Computed values

UPb₂TeO₈ (P2₁/c), (001) face, 7.9 Å film by HSE06 hybrid DFT => theoretical band gap 3.64 eV
Sr₃CaZn₂ (P4mm), (110) face, 8.1 Å film by r2SCAN+SOC (remark: doubtful: it includes the strain energy of another functional's geometry) => surface energy 0.50 J/m²
MgAl2B6 (P6/mmm), (10-10) surface, 13.6 Å film by MS-B86bl (remark: doubtful: it includes the strain energy of another functional's geometry) => surface energy 2.73 J/m²
CsLiTeCl₆ (P312) by WC => theoretical minimum direct band gap 3.134 eV
Cd3HgSe4 (Pm), neutral Se vacancy (site 1 of 4), 32-atom cell, from the pure elements by BEEF-vdW (remark: doubtful: it includes the strain energy of another functional's geometry) => formation energy E_f 1.21 eV
Mo₃S₂SeTe₃ (Cm), sheet, 2 layers by HSE06 hybrid DFT => theoretical band gap 1.14 eV
MgYCu₂ (Fm3̄m), (110) face, 11.6 Å film by HSE06 hybrid DFT => theoretical band gap 0.00 eV
Zr₃TiFe₂As₃ (Amm2) by PET-OMat-S (machine-learned potential) => Voigt–Reuss–Hill shear modulus 75.26 GPa, E_Hill 191.6 GPa, Γ-point frequency of the computational cell's topmost phonon branch 313.9 cm⁻¹, ΔE_mix vs. Amm2 Ti₄Fe₂As₃ and Amm2 Zr₄Fe₂As₃ -58.15 meV atom⁻¹, VRH Poisson's ratio 0.273, polycrystalline longitudinal elastic wave velocity v_l 5.720 km/s
B₅N₃P₂ (Imm2), substitutional silicon on the boron site (next to 4 N), 1 in 35 by r2SCAN meta-GGA => cell length a 2.848 angstrom, lattice constant b 14.46 angstrom, cell parameter along the c axis 3.946 angstrom, ⟨d⟩ from the doped site to its 4 NNs 1.770 angstrom, relative change in mean atomic volume 1.279 %
ZB GaAs, substitutional ruthenium on the gallium site, 1 in 16 by HSE06 hybrid DFT => theoretical largest energy gap near the Fermi level 0.735 eV, theoretical E_gap (HOMO-LUMO) 0.000 eV, net μ_spin per cell 1 Bohr magnetons, largest local spin magnetic moment μ_spin 0.690 Bohr magnetons [experiment: undoped GaAs (cubic, F-43m): band gap = 1.42 eV (direct)]
Ag₄Al₅ (C2/m), substitutional magnesium on the silver site (next to 5 Ag and 7 Al), 1 in 12 by PET-OMat-S (machine-learned potential) => substitution energy E_sub 0.05 eV
CN (Pnnm), (010) face, 13.2 Å film by r2SCAN meta-GGA => surface energy 2.26 J/m²
Ga₃AlAsSb₃ (P1), substitutional tellurium on the antimony site (site 2 of 3), 1 in 12 by r2SCAN+rVV10+SOC (remark: doubtful: it includes the strain energy of another functional's geometry) => substitution energy E_sub 0.35 eV
InGa5Se5S (Cm), neutral Se vacancy (site 1 of 5), 36-atom cell by HSE06+D3(BJ) => theoretical largest energy gap near the Fermi level 0.940 eV, theoretical E_gap (HOMO-LUMO) 0.940 eV
MgScNiCu (F4̄3m) by PET-OMat-S (machine-learned potential) => polycrystalline longitudinal elastic wave velocity v_l 5.188 km/s, v_t (polycrystal) 2.625 km/s, Debye temperature derived from elastic moduli 350.8 K
Sc₄Ag₂ZnCd (C2/m) by r2SCAN meta-GGA => D_calc 5.919 g/cm3, mean NN distance 2.943 angstrom, cell length a 9.684 angstrom, lattice constant b 6.882 angstrom, cell parameter along the c axis 10.80 angstrom, angle β between the conventional lattice vectors a and c 116.6 °
Ca₂CuGe₂ (C2/m) by r2SCAN+D3(BJ)-ATM => electronic DOS in a window of about ±0.4 eV centered on the Fermi energy 0.316 states/eV per atom
NiPtBi₂O₈ (P2/m), neutral nickel on the bismuth site, 24-atom cell, from the pure elements by r2SCAN+rVV10 => formation energy E_f 2.30 eV
MoRu₆Al₅ (Immm), (001) face, 12.7 Å film by HSE06 hybrid DFT => theoretical band gap 0.00 eV
Lu3In5 (Cmmm) by OFR2 (remark: doubtful: it includes the strain energy of another functional's geometry) => ΔH_f -0.43 eV per atom
PtZn₂Al (P6₃/mmc), substitutional tin on the aluminum site, 1 in 8 by r2SCAN meta-GGA => substitution energy E_sub 1.35 eV
RbSmSe₂ (R3̄m) by DFT (PBEsol) => magnetic moment per atom 1.25 μB/atom
SnCoGe (F4̄3m) by HSEsol => electronic DOS in a window of about ±0.2 eV centered on the Fermi energy 0.400 states/eV per atom, average band velocity magnitude at E_F 7.624 10⁵ m/s
In₂Al₂PSb₃ (Pm), substitutional tin on the antimony site (site 1 of 3), 1 in 12 by HSE06 hybrid DFT => theoretical E_gap (HOMO-LUMO) 0.000 eV